Calculated properties

Calculations on Zr on In's site in bixbyite In2O3 in Ia-3 (charge +1, on the In site with 6 O at 2.13 to 2.23 Å, atom: In with 6 O at 2.16 to 2.24 Å, 3.4 Å from the defect) with r2SCAN yield an In Bader charge q (ground state) of 1.94 e and a Δq$_{Bader}$(In) relative to the pristine bulk of 0.00 e.

Calculations on Mo(100) with one Mo atom 4.6 Å below the surface replaced by B with r2SCAN+rVV10 on rescaled rev-vdW-DF2 geometries (remark: the same calculation in rev-vdW-DF2 missed its lab check on pure metals) yield a ΔE for host + BH$_{3}$(g) → host with B in place of one Mo + 3/2 H$_{2}$(g) + Mo(s) of 1.45 eV.

With r2SCAN + defect scattering theory, we obtain for off-center C on the Pd site in Al$_{3}$Pd$_{2}$ in P$\bar{3}$m1 (remark: not checked against measurements) a direction-averaged residual resistivity per atomic percent in the dilute limit of 34.9 μΩ cm per at.%, an a-axis residual resistivity per atomic percent in the dilute limit of 26.8 μΩ cm per at.% and a c-axis residual resistivity per atomic percent in the dilute limit of 51.3 μΩ cm per at.%.

With r2SCAN on HSE06 geometries, we obtain for carbon at an interstitial site next to substitutional platinum in c-silicon (charge +1, spin 1/2, about Cs symmetry, nucleus: Si with 4 Si at 2.32 to 2.36 Å, 3.29 Å from the atom with the most spin, mean of 2 alike) a Voronoi atomic spin population ρ of 0.045 electrons.

Calculations on the reaction Hf(CF3COO)3* + F* → Hf vacancy + HfF(CF3COO)3(g) at a top Hf atom (originally bonded to 6 F) on (100) surface of HfF$_{4}$ (1.52 nm^2 surface supercell) with RPBE//r2SCAN+rVV10 (remark: not checked against measurements) yield a desorption energy of the volatile etch product of 0.54 eV.

Calculations on the aqueous cleavage of the Si-C bond of SiF3-CH3 (a cluster model of a low-k organosilicate) by OH⁻ (1 further explicit water, etchant at 1 mol/L, associative path) with ωB97M-V/C-PCM//B3LYP-D4 (remark: this method missed its lab check; with so few waters the separated reactants lie too high, so the etchant seems too reactive) yield a complexation free energy at 25 °C (reactant complex minus separated reactants) of 30.7 kJ/mol, a free energy of TS1 (Si–O formation with H transfer) relative to the isolated reactants at 25 °C of 30.6 kJ/mol, a ΔG(separated reactants → intermediate adduct) at 25 °C of -94.3 kJ/mol, a Gibbs energy of the second transition state relative to the separated reactants (Si-O forms, Si-C breaks and H transfer, 25 °C) of 52.6 kJ/mol and a ΔG of the product complex vs. separated reactants (25 °C) of -198.5 kJ/mol.

With HSE06 ΔSCF on r2SCAN+rVV10 geometries, we obtain for a C atom (bonded to 3 H and C) of intact adsorbed EtSH on bare AlN(10-10) (coverage 1.08 per nm²) (remark: its lab check passed, but had no case like this; at best metastable, as a reacted form is lower) a C 1s BE (vs. E$_{vac}$ of the adsorbate-free surface, one-point calibration to experiment) of 290.50 eV.

With r2SCAN+rVV10, we obtain for atomic H on Cl/Ge(100)-(2×1) with a single Cl bonded to every dimer atom (at an adsorbate coverage of 0.78 per square nanometre) (remark: distant slab atoms move, so it may depend on the cell's size; a bond of the surface opens) a surface deformation energy of 2.07 eV, an adsorbate-surface interaction energy E$_{int}$ at the adsorbed geometry of -3.53 eV, a change in nonlocal dispersion energy on adsorption of -0.06 eV, a zero-point energy change upon adsorption (ΔZPE) of 0.21 eV and a harmonic wavenumber of the highest-frequency adsorbate mode of 2089 cm-1.

Calculations on CHNH$_{2}$ on Al-terminated Al$_{3}$Ta(110) with rev-vdW-DF2 yield a shortest adsorbate-to-substrate C–Al bond distance of 1.96 angstrom, a shortest adsorbate-to-substrate C–Ta bond distance of 2.38 angstrom, a shortest adsorbate-to-substrate N–Al bond distance of 1.96 angstrom, an internal C-H bond length of the adsorbate of 1.10 angstrom, an internal C-N bond length of the adsorbate of 1.51 angstrom and an internal N-H bond length of the adsorbate of 1.03 angstrom.

With RPBE//rev-vdW-DF2, we obtain for BHOC(CF$_{3}$)(CHC(CF$_{3}$)(O)) on Ir(211) (remark: the same calculation in rev-vdW-DF2 missed its lab check) a formation energy, gas references BH$_{3}$, H$_{2}$O, CH$_{4}$, HF and H$_{2}$ of 9.09 eV.

Calculations on the nearest metal to an H on metal at interstitial H (charge -1) in melt-quenched amorphous InGaZnO$_{4}$ (quench rate 270 K/ps) with HSE06 on r2SCAN geometries (remark: such values missed their lab check; a learned potential made the glass; some sites include a lasting rearrangement of the glass; most sites probably have a lower form) yield a mean absolute ⁷¹Ga NQCC (C_Q) across 12 sites where that atom is Ga of 19.0 MHz, a min abs(C_Q) of ⁷¹Ga for 12 sites with Ga as that atom of 6.3 MHz, a ⁷¹Ga nuclear quadrupole coupling constant C_Q (largest absolute value, 12 sites with Ga in that position) of 36.6 MHz, a 1σ width of the distribution of ⁷¹Ga quadrupolar coupling magnitudes C_Q over 12 sites where that atom is gallium of 10.6 MHz, a size of the quadrupole coupling C_Q of ⁷¹Ga (mean over the 5 sites where it's bonded to 3 O and 1 H) of 26.5 MHz and a size of the quadrupole coupling C_Q of ⁷¹Ga (mean over the 7 sites where it's bonded to 4 O and 1 H) of 13.7 MHz.

With r2SCAN on HSE06 geometries, we obtain for boron at an interstitial site in monoclinic hafnium oxide (charge 0, spin 1/2, about C1 symmetry, nucleus: B with 2 O at 1.48 to 1.50 Å and 3 Hf at 2.36 to 2.74 Å, part of the defect and with the most spin) (remark: this charge is never the stable one; in a test radical the isotropic part was over 25% off the all-electron value) a ¹¹B Fermi contact term A$_{iso}$ of 135 MHz and a dipolar hyperfine coupling T of ¹¹B (A∥ = a$_{iso}$ + 2T) of 27.8 MHz.

With r2SCAN+rVV10//rev-vdW-DF2, we obtain for Ru(EtCp)(dmpd) adsorbed on Ru(0001) precovered with 0.6 (EtCp) per nm² (1.59 nm² cell, dmpd: 2,4-dimethylpentadienyl) (remark: the same calculation in rev-vdW-DF2 missed its lab check on clean surfaces) an E$_{ads}$ (negative if bound) of -1.57 eV and a ΔE$_{ads}$ relative to the clean surface (positive = weaker adsorption) of 0.36 eV.

With ωB97M-V/SMD//B3LYP-D4, we obtain for the Si–O bond-breaking step in the wet etching of SiO$_{2}$ (modeled by the Si(OSiH$_{3}$)(OH)$_{2}$-OSiH$_{3}$ cluster) by aqueous HF with HCl (3 additional explicit water molecules, 1 M preassociated etchant, associative pathway) (remark: this method missed its lab check; the change with temperature is unreliable) a Gibbs free energy of activation ΔG‡ at 80 °C for the greatest climb from the reactants or any previously reached minimum of 70.1 kJ/mol and a log10 k (Eyring, per bond, k in s⁻¹, 80 °C, 1 M preassociated etchant) of 2.5.

Calculations on an O atom (bonded to 3 In; 3.00 Å from the defect) at an O vacancy (charge +2; the missing O was bonded to 2 In, 1 Ga and 1 Zn; nearest metals In at 2.1 Å, Zn at 2.4 Å, Ga at 2.4 Å, In at 2.7 Å and In at 3.5 Å) in non-crystalline In–Ga–Zn oxide with [In]:[Ga]:[Zn] = 2:1:1 with r2SCAN (remark: such values missed their lab check; a learned potential made the glass; the structure isn't a minimum in HSE06) yield a C_Q(¹⁷O) of 4.68 MHz and an asymmetry parameter of the nuclear quadrupole interaction of 0.24.

With ωB97M-V//ωB97X-D3(BJ), we obtain for gaseous RuI2(CO)⁻ (anion of: carbonyldiiodoruthenium) a spin multiplicity of the ground state of 2.

Calculations on the indium vacancy in zinc-blende indium phosphide in F$\bar{4}$3m (charge -2, spin 1/2, about C3v symmetry, nucleus: In with 4 P at 2.53 to 2.60 Å, 6.37 Å from the atom with the most spin, mean of 3 alike) with PBEsol on HSE06 geometries (remark: the isotropic part lacks core polarization) yield an isotropic part of the ¹¹⁵In hyperfine interaction of 26.5 MHz and an axial hyperfine parameter b for indium-115 (with A∥ = a + 2b) of 4.32 MHz.

Calculations on a pair of neutral B and Ti atoms in vacuum (most stable electronic state found within the spin-unrestricted approach) with scalar-relativistic r2SCAN yield a 2M_S at R = 0.8 Å of 1, a 2M_S at R = 0.9 Å of 1, a 2M_S at R = 1 Å of 1, a 2M_S at R = 1.1 Å of 1, a 2M_S at R = 1.2 Å of 1 and a 2M_S at R = 1.3 Å of 1.

With RPBE on rescaled r2SCAN geometries, we obtain for an unsupported nanowire of diameter 1.29 nm with its axis along [100], made of NiAl (nickel monoaluminide) in Pm$\bar{3}$m (32-atom Al$_{16}$Ni$_{16}$ repeat unit) (remark: not checked against measurements) an excess energy with respect to bulk at 0 K of 0.432 eV atom⁻¹ and an effective surface energy γ$_{eff}$ at 0 K (excess energy per nominal area) of 1.84 J/m^2.

With r2SCAN-D4//ωB97X-D3(BJ), we obtain for the gas-phase dissociative ionization e⁻ + AlMe(OiPr) → AlMe + OiPr⁺ (rearranged) + 2 e⁻ (remark: not checked against measurements) a 0 K thermochemical limit for the reaction of 9.24 eV.

Calculations on gaseous Ru(CO) (name: carbonylruthenium) with CCSD(T)//ωB97X-D3(BJ) (remark: not checked against measurements) yield a VIE of 7.70 eV, an AIE of 7.53 eV and an electron affinity at the fixed neutral geometry of 1.21 eV.

Calculations on the gas-phase dissociative electron attachment e⁻ + ZrMeF → ZrF⁻ + CH3 with r2SCAN-D4//ωB97X-D3(BJ) (remark: not checked against measurements; a ground state's spin is unsure) yield a 0 K thermochemical limit for the reaction of 2.12 eV.

Calculations on DEZ adsorbed on the clean Co(0001) surface (intact molecule, surface coverage 0.68 nm^-2) with r2SCAN+rVV10 (remark: at best metastable, as a reacted form is lower in r2SCAN+rVV10) yield a net Bader charge of the adsorbate of -0.06 e, a change in work function on adsorption (ΔΦ) of -0.41 eV and a size of the Hirshfeld-partitioned spin moment on the adsorbed species of 0.03 μ_B.

With harmonic transition-state theory on rev-vdW-DF2, we obtain for the reaction NH2* + O* → NH* + OH* on Ni-terminated δ-Ni2Si(100) (axes b < a < c) (remark: this method missed its lab check on barriers) a log10(k$_{rev}$/s⁻¹) at 300 °C, per site at unit coverages of 10.8.